Formula, Case, Method, Remark, Shortest bond length O-Zn [Å], Longest bond length O-Zn [Å], Bond length O-In (to the adsorbate) [Å]
"(0001) face of wurtzite-structure ZnO after hydroxylation, carrying 5.6 OH bridges per nm²", "surface O atom (bonded to 2 Zn, and to In of the adsorbate; 0.1 Å above the adsorbate-free surface's top heavy atom) beside the adsorbed product of the step O-InMe(dmp)* + H2O → O-In(OH)(dmp)* + CH4 (earlier: InMe2(dmp) binds at O-H and loses Me as CH4; dmp = 3-dimethylaminopropyl), at a coverage of 0.92/nm²", r2SCAN+rVV10, the slab has an unscreened polarization field; the product may have lower forms, 1.99, 2.05, 2.05